DFT results

With HSE06, we obtain for Ta_Ge in ordered GeSe₀.₂₅S₀.₇₅ in P-1 (an ordered alloy, on the 2i site with 3 S neighbours at a mean 2.44 Å) a Ta–S nearest-neighbour bond length for charge 0 of 2.49 Å, a Ta dopant offset from the lattice site at q = 0 of 0.81 Å, a Ta–S nearest-neighbour bond length for charge -1 of 2.46 Å, a Ta dopant offset from the lattice site at q = -1 of 0.82 Å, a Ta–S nearest-neighbour bond length for charge -2 of 2.46 Å and a Ta dopant offset from the lattice site at q = -2 of 0.86 Å. With HSE06, we obtain for Ta_Zn in zinc-blende ZnS in F-43m a Ta–S nearest-neighbour bond length for charge +3 of 2.28 Å, a Ta dopant offset from the lattice site at q = +3 of 0.05 Å, a Ta–S nearest-neighbour bond length for charge 0 of 2.36 Å and a Ta dopant offset from the lattice site at q = 0 of 0.36 Å.